We ran LAK on r2SCAN geometries on a Ga atom (bonded to 5 O; to 6 O without the defect; 2.36 Å from the defect) at interstitial H (charge -1; as a hydroxyl; nearest metals Ga at 2.4 Å, Ga at 2.5 Å, Ga at 2.9 Å, In at 3.1 Å and Ga at 3.3 Å) in amorphous InGaZnO_x (In/Ga/Zn molar ratio 1/4/1) (remark: such values missed their lab check; a learned potential made the glass; metals trap two of the electrons, and in HSE06 such forms are almost never as stable as charge +1) and found that its NQCC C_Q for Ga-71 is 22.9 MHz.
When the reaction O-H* + Ru(EtCp)2 → O-Ru(EtCp)* + EtCpH (Ru(EtCp)2 = bis(ethylcyclopentadienyl)ruthenium) at a full inhibitor layer of 3-hexyne (bound by hexyne + H* → C6H11*; 2.5 per nm²), less one molecule per cell, on amorphous HfO2 with 6.7 OH per nm² (1.19 nm² cell) is calculated with rev-vdW-DF2//r2SCAN+rVV10 (remark: not checked against measurements; from a constrained structure, not a true saddle; one patch of a glass that a learned potential made), the transition-state energy relative to the separated reactants is 1.51 eV and the transition-state energy difference between the inhibited and uninhibited surfaces (inhibited − uninhibited, each at its best site) is 0.69 eV.
We ran r2SCAN+rVV10 on SiMe3(NHSiMe3) adsorbed on α-cristobalite SiO2(101) with 2.4 OSiMe3 and 2.4 OH per nm² (coverage 0.61 per nm², intact) (remark: one of several forms of this termination) and found that its substrate deformation energy E_def,sub is 0.02 eV, its E(adsorbate in adsorbed geometry) − E(relaxed free adsorbate) is 0.01 eV, its interaction energy of the strained adsorbate and surface in the distortion/interaction analysis is -0.54 eV and its nonlocal correlation contribution to the adsorption energy (dispersion) is -0.42 eV.
We ran PBEsol on HSE06 geometries on Ge on N's site in beta-Si3N4 (P63/m) (charge 0, spin 1/2, on the N site with 3 Si at a mean 1.73 Å, about C3h symmetry) (remark: this charge is never the stable one) and found that its net spin magnetization summed over all Ge sites is 0.49 electrons, its net spin magnetization summed over all N sites is 0.37 electrons and its net spin magnetization summed over all Si sites is 0.15 electrons.
When a single CuInP2S6-type layer of CuInP2S6 (at -1% biaxial strain, uniform polarization reversal at fixed lattice, starting with the dipole pointing up, s is the path length over all atoms) is calculated with r2SCAN+rVV10 (remark: not checked against measurements), the electrostatic potential jump across the slab at s = 0.27 Å, top minus bottom vacuum is 0.42 V, the electrostatic potential jump across the slab at s = 0.55 Å, top minus bottom vacuum is 0.34 V, the electrostatic potential jump across the slab at s = 0.85 Å, top minus bottom vacuum is 0.24 V, the electrostatic potential jump across the slab at s = 1.17 Å, top minus bottom vacuum is 0.13 V, the electrostatic potential jump across the slab at s = 1.42 Å, top minus bottom vacuum is 0.05 V and the electrostatic potential jump across the slab at s = 1.72 Å, top minus bottom vacuum is 0.00 V.
When Al at the Σ9 (111)/(-1-15)[1-10] asymmetric tilt grain boundary in fcc Cu (substituting for Cu 1.2 Å from the boundary plane, one solute atom per 1.00 nm²) is calculated with r²SCAN (remark: this method missed its lab check), the energy change on moving the solute from a substitutional site in bulk Cu to the segregation site is -0.03 eV.
When PH3 adsorbate on dimerized Si0.5Ge0.5(100), 2×1 reconstruction, every dimer atom carrying exactly one H (coverage 0.82 per nm², intact) is calculated with r2SCAN+rVV10 (remark: one random arrangement of the alloy), the shortest nonbonded distance from P of the adsorbed species to H of the substrate surface is 2.94 Å and the largest change in phosphorus-hydrogen bond length on adsorption is -0.002 Å.
When an In vacancy–H complex near the amorphous Al2O3/bixbyite In2O3(001) interface (3.7 Å into the bixbyite In2O3 from interface 1) is calculated with r²SCAN (remark: one site in one model; the same calculation in HSE06 missed its lab check), the ε(+1/-1) − E_VBM of bixbyite In2O3 is 0.63 eV and the ε(+1/-2) − E_VBM of bixbyite In2O3 is 0.63 eV.